{"compound": "ordered AlAs0.5Sb0.5", "space_group": "P-4m2", "method": "DFT (LDA)", "hole conductivity effective mass (directional harmonic mean) [m₀]": 0.208, "Voigt–Reuss–Hill shear modulus [GPa]": 36.52, "Hill-averaged Young's modulus [GPa]": 92.11, "elastic stiffness constant C11 [GPa]": 120.7, "elastic stiffness constant C12 [GPa]": 26.03}
{"compound": "AgCuCl2", "space_group": "P-4m2", "method": "DFT (PBEsol)", "remark": "doubtful: the gap is so narrow that the bands may be inverted", "hole conductivity effective mass (directional harmonic mean) [m₀]": 0.538}
{"compound": "SrKBr3", "space_group": "P4/mbm", "system": "on the lattice of KSrCl3", "method": "DFT (PBE)", "remark": "doubtful", "hole conductivity effective mass (directional harmonic mean) [m₀]": 1.150}
{"compound": "cubic BaTiO3", "space_group": "Pm-3m", "system": "+1.2% biaxial strain in the (001) plane", "method": "DFT (r2SCAN)", "remark": "doubtful", "hole conductivity effective mass (directional harmonic mean) [m₀]": 1.214}
{"compound": "Pb2O3", "space_group": "Cmcm", "method": "PBE+D3", "hole conductivity effective mass (directional harmonic mean) [m₀]": 1.255}
{"compound": "Zn3Cd2Mg2S7", "space_group": "R3m", "method": "DFT (PBE)", "hole conductivity effective mass (directional harmonic mean) [m₀]": 0.542}
{"compound": "ordered Mg0.5Zn0.5SnO3", "space_group": "R3", "system": "+2.4% biaxial strain in the (0001) plane", "method": "PBE+D3", "hole conductivity effective mass (directional harmonic mean) [m₀]": 2.081, "ΔE vs. the undeformed cell [meV atom⁻¹]": 13.47, "average in-plane normal stress (+ tensile, − compressive) [GPa]": 7.363}
{"compound": "CsCl-type potassium iodide", "observed": "KI (Fm-3m): shear modulus = 6.21 GPa, Young's modulus = 14 GPa", "method": "DFT (r2SCAN)", "hole conductivity effective mass (directional harmonic mean) [m₀]": 0.850, "Voigt–Reuss–Hill shear modulus [GPa]": 7.19, "Hill-averaged Young's modulus [GPa]": 18.55, "elastic stiffness constant C11 [GPa]": 36.40, "elastic stiffness constant C12 [GPa]": 3.94}
{"compound": "Zr2LaKO6", "space_group": "Pmm2", "method": "optB86b-vdW", "remark": "doubtful", "hole conductivity effective mass (directional harmonic mean) [m₀]": 2.086}
{"compound": "AlInCdO4", "space_group": "R3m", "method": "DFT (PBE)", "hole conductivity effective mass (directional harmonic mean) [m₀]": 2.850}
{"compound": "ZnCa2O2Cl2", "space_group": "I4/mmm", "system": "at 10 GPa", "method": "PBEsol+D3", "hole conductivity effective mass (directional harmonic mean) [m₀]": 0.675}
{"compound": "rock-salt rubidium bromide", "space_group": "Fm-3m", "system": "at 3 GPa", "method": "DFT (LDA)", "hole conductivity effective mass (directional harmonic mean) [m₀]": 1.051}
{"compound": "ordered W0.75Mo0.25O3", "space_group": "Pmm2", "method": "DFT (PBE)", "remark": "doubtful", "hole conductivity effective mass (directional harmonic mean) [m₀]": 1.697}
{"compound": "ordered Ge0.25Si0.75O2", "space_group": "Cmmm", "system": "-1.5% uniaxial strain along [010]", "method": "DFT (PBE)", "hole conductivity effective mass (directional harmonic mean) [m₀]": 1.281, "ΔE vs. the undeformed cell [meV atom⁻¹]": 3.152, "uniaxial tensile stress (negative in compression) [GPa]": -7.596}
{"compound": "germanium(IV) nitride", "space_group": "I-43d", "method": "DFT (PBEsol)", "remark": "doubtful", "hole conductivity effective mass (directional harmonic mean) [m₀]": 1.536}
{"compound": "LiNa5S6", "space_group": "Amm2", "system": "+2.4% biaxial strain in the (010) plane", "method": "DFT (PBE)", "hole conductivity effective mass (directional harmonic mean) [m₀]": 0.984}
{"compound": "Sn3Sr2BaO9", "space_group": "P4/mmm", "system": "-0.8% biaxial strain in the (001) plane", "method": "DFT (PBEsol)", "hole conductivity effective mass (directional harmonic mean) [m₀]": 1.404, "ΔE vs. the undeformed cell [meV atom⁻¹]": 2.084, "average in-plane normal stress (+ tensile, − compressive) [GPa]": -2.811}
{"compound": "lithium hexafluoroplatinate(IV)", "space_group": "P42/mnm", "system": "+3% biaxial strain in the (001) plane", "method": "PW91", "remark": "doubtful", "hole conductivity effective mass (directional harmonic mean) [m₀]": 8.205}
{"compound": "BaSrHf2O6", "space_group": "P4/mmm", "system": "-0.5% uniaxial strain along [001]", "method": "SCAN", "remark": "doubtful", "hole conductivity effective mass (directional harmonic mean) [m₀]": 1.253}
{"compound": "β-MgCl2", "space_group": "P-3m1", "system": "+1.5% biaxial strain in the (0001) plane, other dimensions held", "method": "r2SCAN+D3(BJ)", "hole conductivity effective mass (directional harmonic mean) [m₀]": 1.388, "ΔE vs. the undeformed cell [meV atom⁻¹]": 2.894, "average in-plane normal stress (+ tensile, − compressive) [GPa]": 1.358}
{"compound": "GaYInScN4", "space_group": "P2/m", "system": "-0.8% uniaxial strain along [100]", "method": "GLLB-SC", "hole conductivity effective mass (directional harmonic mean) [m₀]": 0.559}
{"compound": "ordered Hf0.5Zr0.5O2", "space_group": "Pc", "method": "DFT (PBEsol)", "hole conductivity effective mass (directional harmonic mean) [m₀]": 1.918}
{"compound": "Ca2MgCdN2I2", "space_group": "Cmm2", "method": "MS2", "remark": "doubtful", "hole conductivity effective mass (directional harmonic mean) [m₀]": 2.177}
{"compound": "MgSrBaTeO6", "space_group": "F-43m", "method": "DFT (PBE)", "hole conductivity effective mass (directional harmonic mean) [m₀]": 1.185}
{"compound": "SnTiPb2O6", "space_group": "P4/mmm", "method": "DFT (LDA)", "hole conductivity effective mass (directional harmonic mean) [m₀]": 0.474, "Voigt–Reuss–Hill shear modulus [GPa]": 96.09, "Hill-averaged Young's modulus [GPa]": 246.8, "elastic stiffness constant C11 [GPa]": 321.1, "elastic stiffness constant C12 [GPa]": 134.4}
{"compound": "ordered Ta0.5Nb0.5N", "space_group": "Cm", "method": "DFT (PBE)", "remark": "doubtful", "hole conductivity effective mass (directional harmonic mean) [m₀]": 0.181}
{"compound": "La2ScYO6", "space_group": "P4/mmm", "method": "DFT (PBEsol)", "remark": "doubtful", "hole conductivity effective mass (directional harmonic mean) [m₀]": 0.681}
{"compound": "Mg4GeSiO8", "space_group": "P3m1", "system": "+1.6% uniaxial strain along [0001]", "method": "DFT (r2SCAN)", "hole conductivity effective mass (directional harmonic mean) [m₀]": 4.156, "ΔE vs. the undeformed cell [meV atom⁻¹]": 2.596, "uniaxial tensile stress (negative in compression) [GPa]": 5.148}
{"compound": "Pb2TiHfO6", "space_group": "P4/mmm", "system": "at 4 GPa", "method": "GLLB-SC", "hole conductivity effective mass (directional harmonic mean) [m₀]": 0.520}
{"compound": "ilmenite sodium bismuthate(V)", "method": "DFT (PBE)", "remark": "doubtful", "hole conductivity effective mass (directional harmonic mean) [m₀]": 6.084}
{"compound": "ZrTiO4", "space_group": "I41/amd", "system": "+0.5% biaxial strain in the (100) plane", "method": "DFT (LDA)", "hole conductivity effective mass (directional harmonic mean) [m₀]": 2.946}
{"compound": "ordered Hf0.75Zr0.25O2", "space_group": "Amm2", "method": "optB88-vdW", "remark": "doubtful", "hole conductivity effective mass (directional harmonic mean) [m₀]": 1.247}